DFT results

Within HSE06 hybrid DFT, the (001) monoclinic Nb4S2Se2Ta surface (C2/m) (film thickness 20.8 Å) is found to have a calculated E_gap of 0.00 eV.
Within HSE06 hybrid DFT, the (11-20) surface of TlCdSbBr6 (P312) (3.6 Å film) is found to have a calculated E_gap of 2.86 eV.
Sn2Ge3Se2Te3 (R3m) was studied in HISS, where its calculated E_gap equals 0.44 eV.
the (100) orthorhombic B2NP surface (Pmn2_1) (film thickness 7.2 Å) was studied in HSE06 hybrid DFT, where its calculated E_gap equals 2.51 eV.
Within HSE06 hybrid DFT, the (100) tetragonal BaPtSi3 surface (I4mm) (film thickness 6.6 Å) is found to have a calculated E_gap of 0.00 eV. In experiments on bulk BaPtSi3 (BaNiSn3 type, I4mm), the band gap is 0 eV (a metal, no gap).
Within B3LYP, Li4Sr4As3P (Pm) is found to have a calculated E_gap of 2.25 eV.
tetragonal AgPd2Ti2 (P4/mbm) was studied in HSE06 hybrid DFT, where its calculated E_gap equals 0.00 eV.
The (100) surface of ScPdCu (Cmcm) (6.4 Å film) was studied in HSE06 hybrid DFT, where its calculated E_gap equals 0.00 eV.